Calculated properties

| compound | case | theory | remark | result |
|---|---|---|---|---|
| slab model of the orthorhombic Pca21 Hf0.5Zr0.5O2 (100) surface (free-standing, 4 cation layers) | polar axis: c, cation order: alternating Hf/Zr planes, in-plane lattice: relaxed, areas: as cut, adsorbates: none, face labels: by as-cut polarization | PBEsol on r²SCAN+rVV10 geometries | not checked against measurements; the film left that phase as it relaxed, and what it became depends on the search | slab energy in excess of the bulk crystal divided by the total area of both surfaces 1.013 J/m^2; energy measured from that of the bulk P21/c monoclinic structure 458.3 meV per cation; vacuum level difference between the polar faces (positive minus negative) 0.01 eV |
| a free-standing (001) film of 4 cation layers cut from monoclinic (P21/c) HfO2 | in-plane lattice relaxed, with areas as cut, bare | HSE06 on r²SCAN+rVV10 geometries | not checked against measurements; the film left that phase as it relaxed, and what it became depends on the search | slab energy in excess of the bulk crystal divided by the total area of both surfaces 1.002 J/m^2; energy measured from that of the bulk P21/c monoclinic structure 412.1 meV per cation; absolute value of the vacuum-level discontinuity across the film 0.00 eV |
| slab model of the orthorhombic Pca21 ZrO2 (100) surface (free-standing, 2 cation layers) | bulk P ∥ c, clean slab | one-shot HSE06 on r²SCAN+rVV10 orbitals and geometries | not checked against measurements; the film left that phase as it relaxed, and what it became depends on the search | slab energy in excess of the bulk crystal divided by the total area of both surfaces 1.202 J/m^2; energy measured from that of the bulk P21/c monoclinic structure 1027.8 meV per cation |